Simulation summary

The etch step *RuF3 + *F → RuF4(g) (the Ru is an adatom, and takes F from the terrace) on Ru(0001) with 4.0×10¹⁴ F/cm² on its terrace (1.01 nm² cell) was studied in r2SCAN+rVV10 (remark: not checked against measurements; a structure isn't fully relaxed), where its ΔE_r for forming the adsorbed products, before they desorb equals 0.48 eV and its energy change to the adsorbed product in its lowest-energy binding mode found equals 0.28 eV.